Simulation summary

Q: What does r2SCAN-D4/SMD//B3LYP-D4 give for the aqueous cleavage of the Si-N bond of Si(NH2)F2-N(SiH3)2 (a cluster model of silicon nitride) by acid hydrolysis with H3O⁺ (3 further explicit waters, etchant at 1 mol/L, associative path) (remark: this method missed its lab check)?
A: The free energy of the pre-reaction complex with respect to the isolated reactants at 25 °C is 26.7 kJ mol⁻¹, the free energy of the Si–O bond-forming transition state TS1 relative to the isolated reactants at 25 °C is 37.1 kJ mol⁻¹, the G_rel of the 1st intermediate (adduct, T = 25 °C, referenced to separated reactants) is -9.3 kJ mol⁻¹, the Gibbs energy ΔG of the 2nd intermediate (addition complex) relative to the infinitely separated reactants at 25 °C is -7.6 kJ mol⁻¹, the Gibbs free energy of TS3 (H transfer) relative to the separated reactants at 25 °C is 7.9 kJ mol⁻¹ and the Gibbs free energy of the third intermediate (adduct) relative to the separated reactants at 25 °C is -12.3 kJ mol⁻¹.

Task: estimate the DLPNO-CCSD(T)/CBS//B3LYP-D4 plus ωB97M-V/SMD solvation result for the aqueous cleavage of the Si-N bond of Si(OH)3-NHBH2 (a cluster model of SiBN) by HF2⁻ (3 further explicit waters, etchant at 1 mol/L, associative path) (remark: this method missed its lab check; in ωB97M-V/SMD it lies below a neighboring minimum, so is no barrier from that side).
Answer: Gibbs energy ΔG of transition state 2 (transfer of hydrogen) relative to the infinitely separated reactants at 25 °C 63.6 kJ mol⁻¹

Q: What does DD-RSH-CAM give for Sb on B's site in zinc-blende BP (F-43m)?
A: The minimum Sb–P interatomic distance in charge state 0 is 2.36 Å and the displacement of Sb from the lattice site in charge state 0 is 0.25 Å.

Task: estimate the ωB97M-V//ωB97X-D3(BJ) result for gaseous NCl2Br (name: bromodichloroamine).
Answer: Br 4p character of the excess-electron orbital in the highly stretched anion 90 %, N 2p character of the excess-electron orbital in the highly stretched anion 5 % and root-mean-square radius of the extra electron's orbital in the much stretched anion 1.5 Å

Q: What does r2SCAN on HSE06 geometries give for the vacancy-N pair (V_{As}–N_{As}) in zinc-blende GaAs (charge 0, spin 1/2, about C1 symmetry, nucleus: Ga with 4 As at 2.45 to 2.46 Å, 4.08 Å from the atom with the most spin) (remark: this charge is never the stable one; the isotropic part lacks core polarization; in a test radical the isotropic part was over 25% off the all-electron value)?
A: The ⁶⁹Ga isotropic hyperfine coupling is 78.6 MHz and the b(⁶⁹Ga) (axial hf term, A∥ = a + 2b) is 5.24 MHz.

Q: What does DFT-HSE06 give for an O vacancy (charge +1; the missing O was bonded to 1 Ga and 3 Zn; nearest metals Ga at 1.9 Å, Zn at 2.1 Å, Zn at 2.8 Å, Zn at 3.1 Å and Ga at 3.3 Å) in non-crystalline InGaZnO4 formed by cooling at 3 kelvin per picosecond (remark: not checked against measurements; a learned potential made the glass; it may ionize in a larger cell)?
A: The energy with respect to the mean of the two adjacent charge states (positive means this state is never stable) is 0.71 eV.

Q: What does r2SCAN+rVV10 give for tetragonal (P42/nmc) Hf0.5Zr0.5O2 with Be on 3.12% of the cation sites and compensating vacancies on 1.56% of the O sites (clamped to the polar phase's (111) plane at 0% biaxial strain, in its own lowest orientation, one quasi-random Zr16Hf15BeO63 cell) (remark: this method missed its lab check; the tetragonal cell is distorted, and is tetragonal only on average)?
A: The mean static k value at fixed strain is 63.9, the static relative permittivity perpendicular to the film plane, strain held fixed, 4-fold axis inclined about 55° to the normal is 40.9, the lowest principal clamped static permittivity ε^S is 19.9, the median principal value of the static relative permittivity tensor, constant strain is 47.7 and the highest principal component of the static clamped-strain permittivity is 124.2.

Task: estimate the RPBE on r2SCAN+rVV10 geometries result for one Mo atom on a free-standing octahedral (1T) HfSe2 monolayer missing one Se atom from the upper face and a nearest Se atom from the lower face (remark: the same calculation in r2SCAN+rVV10 missed its lab check; may not be converged; includes a lasting relaxation of the sheet; the empty opening is metastable).
Answer: transition-state energy for penetration relative to the free atom -2.28 eV and transition-state energy of through-layer migration, adatom on the pristine layer as reference 0.57 eV

Q: What does scalar-relativistic r2SCAN give for the antimony–iodine neutral-atom pair in isolation (lowest electronic state found, spin-unrestricted)?
A: The N_α − N_β at R = 0.35 Å is 2, the N_α − N_β at R = 0.4 Å is 2, the N_α − N_β at R = 0.45 Å is 2, the N_α − N_β at R = 0.5 Å is 2, the N_α − N_β at R = 0.6 Å is 2 and the N_α − N_β at R = 0.7 Å is 4.

Task: estimate the LAK + Boltzmann transport result for aluminum-terminated C2/m CuAl(001) with an atomically flat, uncontaminated surface (cut with its top layer 0.22 Å above the next (Al) layer, termination variant 1, primitive surface cell, cell with β = 125°) (remark: the same calculation in r2SCAN missed its lab check on pure metals; the bare face reconstructs in a wider cell).
Answer: 1 − p, with p the Fuchs specularity parameter (0 for specular reflection) 0.446, direction-averaged (ρ − ρ_bulk)·d per surface of a thick film 10.48 μΩ cm nm, (ρ − ρ_bulk)·d per surface of a thick film, current parallel to [010] 5.27 μΩ cm nm, (ρ − ρ_bulk)·d per surface of a thick film, current parallel to [100] 15.59 μΩ cm nm, drift-momentum loss fraction 1 − p on electron scattering, as calculated before relaxation (specular = 0) 0.437 and excess resistivity × film thickness per surface, thick-film limit, assuming completely diffuse surface scattering 23.50 μΩ cm nm

Task: estimate the rev-vdW-DF2//r2SCAN+rVV10 result for the reaction Mo(MeCp)(CO)2(NO) → O* + C8H7MoNO2* (Mo(MeCp)(CO)2(NO) = dicarbonyl(methylcyclopentadienyl)(nitrosyl)molybdenum) at a full inhibitor layer of butanethiol (bound by BuSH → C4H9S* + ½ H2; 5.9 per nm²) on clean Mo(110) (1.54 nm² cell) (remark: not checked against measurements; the top may be a constrained point on the way into the layer).
Answer: ΔE‡ relative to the separated reactants 3.80 eV and change in transition-state energy due to the inhibitor (inhibited − uninhibited, most favorable site on each) 9.95 eV

Task: estimate the r2SCAN-D4/SMD//B3LYP-D4 result for the aqueous cleavage of the Si-O bond of Si(OSiH3)(OH)2-OSiH3 (a cluster model of SiO2) by H3PO4 with H3O⁺ (3 further explicit waters, etchant at 1 mol/L, its parts already together, associative path) (remark: this method missed its lab check).
Answer: free energy of the pre-reaction complex with respect to the isolated reactants at 25 °C 14.3 kJ mol⁻¹, free energy of the Si–O bond-forming transition state TS1 relative to the isolated reactants at 25 °C 60.0 kJ mol⁻¹, G_rel of the 1st intermediate (adduct, T = 25 °C, referenced to separated reactants) 48.5 kJ mol⁻¹, Gibbs energy ΔG of transition state 2 (transfer of hydrogen) relative to the infinitely separated reactants at 25 °C 56.3 kJ mol⁻¹, Gibbs energy ΔG of the 2nd intermediate (addition complex) relative to the infinitely separated reactants at 25 °C 60.8 kJ mol⁻¹ and Gibbs free energy change from the separated reactants to the product complex at 25 °C 30.4 kJ mol⁻¹

Q: What does transition-state theory on rev-vdW-DF2//r2SCAN+rVV10 (no better than guessing on published processes) give for the initial uptake of MoO2Cl2 after the inhibitor aniline (100 Pa; a full layer wherever it stays) on bare Mo(110) versus amorphous Ta2O5 with 4.7 OH per nm² (precursor at 10 Pa) (remark: this method missed its lab check on sticking probabilities; first steps on ideal surfaces, not a film's selectivity; one patch of a glass that a learned potential made; the limits are for a further step that takes 1 s or no time; the slab has a lower form; this approach missed its lab check on selectivity; uptake on Mo(110) may be too high)?
A: The lower bound on log10(r_uptake on Mo(110) / r_uptake on Ta2O5) at 250 °C is 5.2, the lower bound on log10(r_uptake on Mo(110) / r_uptake on Ta2O5) at 400 °C is 4.1, the lower bound on log10(r_uptake on Mo(110) / r_uptake on Ta2O5) at 550 °C is 3.5, the upper limit of log10 of the uptake rate on Mo(110) over that on Ta2O5 at 250 °C is 22.2, the upper limit of log10 of the uptake rate on Mo(110) over that on Ta2O5 at 400 °C is 20.3 and the upper limit of log10 of the uptake rate on Mo(110) over that on Ta2O5 at 550 °C is 19.2.

Task: estimate the B2GP-PLYP-D3(BJ)//ωB97X-D3(BJ) result for dissociative electron capture by GeBr to give Ge + Br⁻ in the gas phase (remark: not checked against measurements; an atom's spin-orbit lowering may be too small).
Answer: E_th (thermochemical, 0 K) 0.28 eV

Q: What does DFT-r2SCAN give for interstitial B (B_{i}) in TiSi (No. 62) (most stable site, B next to 2 Si and 4 Ti, B taken from α-rhombohedral B) (remark: not checked against measurements)?
A: The solution energy E_sol excluding zero-point energy is 1.42 eV.

Q: What does DD-PBE0 on HSE06 geometries give for a native B interstitial (B_{i}) in c-BN (charge +2, spin 1/2, about C3v symmetry, nucleus: B with 4 N at 1.47 to 1.71 Å and 1 B at 1.72 Å, 1.72 Å from the atom with the most spin, mean of 3 alike) (remark: this charge is never the stable one)?
A: The isotropic ¹¹B hyperfine coupling constant is -5.98 MHz, the axial part b of the boron-11 hyperfine tensor (where A∥ = a + 2b) is 3.88 MHz, the ¹¹B quadrupolar coupling constant C_Q is -2.57 MHz and the Voronoi spin population of the atom is 0.022 electrons.

Task: estimate the r2SCAN+rVV10 result for wurtzite GaN with 16.7% Lu on the cation sublattice ((0001) film at -2% biaxial strain, one quasi-random Ga40Lu8N48 cell, lowest unconstrained path found for polarization reversal in 48 formula units) (remark: not checked against measurements).
Answer: switching barrier E_b 107.1 meV per formula unit

Task: estimate the RPBE result for In at the Σ3 symmetric tilt boundary with (111) boundary plane and [1-10] tilt axis in fcc Cu (one solute atom per 0.66 nm²) (remark: the same calculation in r2SCAN missed its lab check).
Answer: E_seg,min (from a bulk Cu substitutional site, negative if bound) 0.01 eV

Q: What does CCSD(T)//PBE0-D3(BJ) give for the gas-phase reaction MoCl(NH2)4 → Mo(NH2)4 + Cl?
A: The bond dissociation energy at 298 K (as an enthalpy) is 329.8 kJ mol⁻¹.

Q: What does HSE06-D3(BJ)//r2SCAN+rVV10 give for the reaction O-H* + SiMe3(NMe2) → O-SiMe3* + HNMe2 (SiMe3(NMe2) = (dimethylamino)trimethylsilane) on dried a-SiO2 with strained, exposed Si sites and 1.4 free OH/nm² (1.45 nm² cell) (remark: r2SCAN+rVV10 missed its lab check on barriers; one patch of a glass that a learned potential made; the slab has a lower form)?
A: The energy barrier with respect to the adsorbed state is 1.39 eV and the ΔE‡ relative to the separated reactants is -0.46 eV.

Q: What does r2SCAN+rVV10 give for Rh_1 on clean TiC(100)?
A: The nearest C neighbor distance at the minimum-energy binding site is 2.09 Å, the height h at the preferred adsorption site, above the top atom of the clean surface is 1.61 Å, the Bader partial charge at the energetically preferred site is -0.06 e and the absolute value of the Hirshfeld-projected spin moment on the adatom, most stable site is 0.00 μB.

Task: estimate the rev-vdW-DF2 on r2SCAN+rVV10 geometries result for the reaction Si-CH3 + CH3OH → Si-OCH3 + CH4 of one molecule with one Si-CH3 bond in hydrogenated amorphous silicon carbonitride (SiCN:H) with 39% H (modelled as Si36N22C28H54) (at one 1.87 Å bond picked as typical, with the attacked Si bonded to 1 H and 3 C, and the leaving C to 3 H and 1 Si at angles of 105°, 113° and 114° to the bond) (remark: barely checked against measurements; the glass is a bond-switching model; probably about 0.2 eV too low, to judge by coupled cluster on molecules).
Answer: TS energy (relative to the isolated molecule and bare glass) 1.79 eV and E_TS − E(lowest state of the molecule beside the bond) 2.42 eV

Q: What does ωB97M-V//ωB97X-D3(BJ) give for gaseous SiMe3(dmp) (name: (3-dimethylaminopropyl)trimethylsilane)?
A: The N 2p character of the orbital vacated on vertical ionization is 66 %, the H 1s character of the orbital vacated on vertical ionization is 22 %, the C 2p character of the orbital vacated on vertical ionization is 6 %, the N 2s character of the orbital vacated on vertical ionization is 4 % and the rms radius of the hole orbital for vertical ionization is 1.5 Å.

Q: What does r2SCAN on HSE06 geometries give for interstitial Fe (Fe_{i}) in β-Si3N4 (charge 0, spin 1, about S6 symmetry, nucleus: Si with 4 N at 1.73 to 1.75 Å, 2.77 Å from the atom with the most spin, mean of 6 alike)?
A: The Voronoi spin population of the atom is -0.015 electrons.